DFT results

Q: What does Tersoff (force field) give for Si7C (space group Pmm2) (-2.4% uniaxial strain along [010])?
A: The energy relative to the unstrained cell is 5.107 meV/atom and the uniaxial stress, positive in tension is -3.958 GPa.

Q: What does r2SCAN+rVV10 give for Cr2Co (space group Fd-3m) (-0.5% biaxial strain in the (111) plane)?
A: The energy relative to the unstrained cell is 0.795 meV/atom and the mean in-plane stress, positive in tension is -2.285 GPa.

Q: What does r2SCAN give for ilmenite-type LiNbO3 (space group R-3) (+1.5% shear strain between [1-100] and [11-20])?
A: The energy relative to the unstrained cell is 0.450 meV/atom and the shear stress is 0.865 GPa.

Task: estimate the PBEsol result for GaAlB2N4 (space group R3m) (+1% biaxial strain in the (0001) plane, other dimensions held).
Answer: energy relative to the unstrained cell 2.852 meV/atom and mean in-plane stress, positive in tension 5.653 GPa

Q: What does MACE-MPA-0+D3(BJ) (machine-learned potential) give for rhombohedral BiAlO3 (+1.6% biaxial strain in the (11-20) plane)?
A: The energy relative to the unstrained cell is 4.372 meV/atom and the mean in-plane stress, positive in tension is 3.787 GPa.

Q: What does r2SCAN give for AlNbO4 (space group Cmmm) (-3% uniaxial strain along [100])?
A: The energy relative to the unstrained cell is 19.10 meV/atom and the uniaxial stress, positive in tension is -19.86 GPa.

Q: What does GFN1-xTB (tight binding) give for Ga4As2BiP (space group I-4) (+1.6% biaxial strain in the (110) plane, other dimensions held)?
A: The energy relative to the unstrained cell is 4.894 meV/atom and the mean in-plane stress, positive in tension is 1.776 GPa.

Task: estimate the PBEsol+D3(BJ) result for ordered Mg0.75Hg0.25Se (space group P-43m) (+0.8% biaxial strain in the (111) plane).
Answer: energy relative to the unstrained cell 0.843 meV/atom and mean in-plane stress, positive in tension 0.624 GPa

Task: estimate the PET-MAD-S 1.6 (machine-learned potential) result for CdZn3W4O16 (space group P2) (+2% biaxial strain in the (100) plane).
Answer: energy relative to the unstrained cell 4.915 meV/atom and mean in-plane stress, positive in tension 3.189 GPa

Q: What does TM give for LiLa2AuO2Se2 (space group P-4m2) (+0.8% biaxial strain in the (001) plane)?
A: The energy relative to the unstrained cell is 0.878 meV/atom and the mean in-plane stress, positive in tension is 1.024 GPa.

Q: What does r2SCAN give for ScCu2GaO4 (space group P-3m1) (+1.5% biaxial strain in the (0001) plane)?
A: The energy relative to the unstrained cell is 3.982 meV/atom and the mean in-plane stress, positive in tension is 3.760 GPa.

Task: estimate the rigid-ion Morse (force field) result for SrSiO3 (space group Pm-3m) (-2.4% uniaxial strain along [110]).
Answer: energy relative to the unstrained cell 4.531 meV/atom and uniaxial stress, positive in tension -5.947 GPa

Task: estimate the SevenNet-0 (machine-learned potential) result for NaLaVO4 (space group P4/nmm) (-0.75% uniaxial strain along [001]) (remark: not the ground state).
Answer: energy relative to the unstrained cell 0.156 meV/atom and uniaxial stress, positive in tension -0.490 GPa

Task: estimate the PBEsol result for Si (space group Ia-3) (+1% biaxial strain in the (111) plane).
Answer: energy relative to the unstrained cell 2.048 meV/atom and mean in-plane stress, positive in tension 1.816 GPa

Task: estimate the HISS result for MnPt8 (space group I4/mmm) (+2.25% shear strain between [100] and [001]) (remark: doubtful).
Answer: energy relative to the unstrained cell 2.969 meV/atom and shear stress 2.818 GPa

Task: estimate the SevenNet-0 (machine-learned potential) result for CsInBr3 (space group Imm2) (-4.5% biaxial strain in the (001) plane).
Answer: energy relative to the unstrained cell 11.04 meV/atom and mean in-plane stress, positive in tension -0.929 GPa